First-principles data

Q: What does a learned potential, quasi-harmonic to first order, on a structure that the potential relaxed and DFT didn't give for HfZr3O (space group P1)?
A: The MLIP-predicted CLTE at T = 300 K, averaged over the three axes is 6.7 ppm/K, the average linear CTE (300–1000 K, MLIP) is 7.3 ppm/K, the Grüneisen γ (300 K, ML potential) is 1.33 and the α_V K_T (300 K, ML potential) is 2.65 MPa/K.